DFT results

Crystal, Symmetry, Case, Functional, Average outward displacement of the defect's nearest neighbors [Å], Greatest distance moved by any host atom [Å]
Mo₃VS₆Se₂, Pm, "neutral selenium vacancy (Vac(Se)) (next to 1 Mo and 2 V), 24-atom cell", r2SCAN+D3(BJ), 0.093, 0.391
ordered Ba₀.₇₅Ca₀.₂₅, P4/mmm, "neutral barium-on-calcium antisite defect (BaCa), 32-atom cell", r2SCAN meta-GGA, 0.068, 0.072
InAl₇P₃As₅, Cm, "neutral phosphorus vacancy (VP) (next to 2 Al and 2 In), 48-atom cell", r2SCAN meta-GGA, -0.187, 0.460
WSiC2, R3m, "neutral C vacancy (4-fold site), 28-atom cell", r2SCAN meta-GGA, 0.021, 0.567